crystal  system  method  remark  segregation energy from its most stable site in bulk Rh (negative if bound) (most stable site) [eV]
Al-doped Σ5 (310)[001] symmetric tilt grain boundary in fcc Rh  solute coverage 1.09 atoms/nm²  RPBE  the same calculation in r2SCAN missed its lab check  -0.16